ωB97X-D3(BJ) run on gaseous MoI3⁺, triplet, cation of: molybdenum triiodide finished: shortest central atom–ligand distance d(Mo–I) = 2.468 Å, longest Mo–I distance from the central atom to a ligand = 2.483 Å, smallest angle between two Mo–I bonds at the same Mo atom = 113 °, widest angle at molybdenum between two Mo–I bonds = 124 °
r2SCAN+rVV10 run on Si(001)-(2×1) slab with the remaining surface sites passivated by hydrogen, band of the bend of GeH bonded to Ge and two Si (2 modes per cell) at the reacting site after the step AsH3(g) → AsH2* + H* (at the two atoms of one dimer (bare Ge and bare Ge)), 2.4 nm² supercell (remark: the product may have lower forms) finished: ω_harm (lowest mode of the band) = 555 1/cm, maximum harmonic wavenumber among the band's modes = 574 1/cm
r2SCAN with half a core hole run on amorphous oxide with a metal composition of In:Ga:Zn = 1:3:6, O atom (neighbours Ga at 1.82 Å (which has 4 O), Zn at 1.97 Å (5 O), In at 2.03 Å (6 O)), melt-quench model no. 4, without defects, 1 eV smearing, energy calibration from the experimental ZnO peak position (remark: not checked against measurements; a learned potential made the glass) finished: X-ray absorption cross-section σ at O K-edge peak 1 of 3 = 0.71 Mb, X-ray absorption cross-section σ at the 2nd of 3 O K-edge peaks = 1.18 Mb, photoabsorption cross-section σ at the 3rd of 3 O K-edge peaks = 0.42 Mb
ωB97M-V//ωB97X-D3(BJ) run on gas-phase fragmentation of precursor ion [H2SO4]⁻ (a loose complex) to product ion [SO2(OH)]⁻ by neutral loss of OH, parent molecule: sulfuric acid (remark: not checked against measurements) finished: energy change on dissociation at 0 K = 2.38 eV
vdW-DF2 run on HCOOH adsorbed on TiN(111), with a full layer of O in the places of the next N, coverage 1.08 per nm², intact (remark: an idealized termination; at best metastable, as a reacted form is lower in r2SCAN+rVV10; a bond of the surface opens) finished: shortest O-Ti bond length between adsorbate and surface = 2.06 Å
transition-state theory on RPBE//r2SCAN+rVV10 run on otherwise clean Si(001)-2×1 with one P atom in the nearest like top site not bonded to the site, reaction PH2* → PH* + H* (decomposition of an adsorbed fragment; the group's H moves to a surface Si atom that is two bonds from its site, and its P atom bonds to a surface Si atom that is bonded to its site) at the two atoms of one dimer (Si-PH2 and Si-H), surface cell area 2.36 nm² (remark: r2SCAN+rVV10 missed its lab check on barriers; a bare dimer is flat rather than buckled in some state; a structure isn't fully relaxed; its electronic state is in doubt) finished: log k (base 10, s⁻¹), 400 °C = 5.3, log k (base 10, s⁻¹), 600 °C = 6.9, log k (base 10, s⁻¹), 800 °C = 8.0, log k (base 10, s⁻¹), 1000 °C = 8.7
ωB97M-V//ωB97X-D3(BJ) run on gas-phase dissociative electron attachment e⁻ + Mo(tBu)F5 → Mo(tBu)F4⁻ + F (remark: not checked against measurements) finished: E_th (thermochemical, 0 K) = 0.42 eV
r2SCAN-D4//ωB97X-D3(BJ) run on gaseous Ni(O2CH)⁻, triplet, anion of: (formato)nickel (remark: the singlet is spin-contaminated, so the true gap is probably about twice this; a ground state's spin is unsure) finished: singlet–triplet splitting ΔE_ST (singlet minus triplet, no ZPE) = 0.22 eV
r2SCAN-D4//ωB97X-D3(BJ) run on dissociative electron attachment to gas-phase LaH producing La⁻ and H (remark: not checked against measurements; an atom's spin-orbit lowering may be too small) finished: E_th (thermochemical, 0 K) = 2.22 eV
PBEsol on r2SCAN geometries run on NiSi (Pnma), dissolved Ga, rich limits set by the pure elements or spontaneous vacancies, ignoring other compounds (remark: not checked against measurements) finished: equilibrium E_a for interstitial diffusion from the ground-state site, Ni-rich = 4.87 eV, equilibrium E_a for interstitial diffusion from the ground-state site, Si-rich = 3.69 eV
ωB97M-V//ωB97X-D3(BJ) run on gas-phase dissociative electron attachment e⁻ + GeCl2(OMe2) → GeCl2⁻ + Me2O (remark: not checked against measurements) finished: E_th (thermochemical, 0 K) = -0.74 eV
HISS run on near-interface Si dangling bond with one O and two Si back-bonds at SiO2-covered Si0.75Ge0.25(001) strained to Si, 0.7 Å into the Si0.75Ge0.25 from interface 2, total charge -1, reaction: Si-H + H in a bond of the channel → bare Si + H2 (remark: one path at one site in one model; the bonds that change differ from those named; the products have a lower arrangement; the same calculation in HSE06 missed its lab check) finished: energy of the final state relative to the neutral dangling bond alone, H2 in the gas and an electron at the conduction edge of Si0.75Ge0.25 = 0.88 eV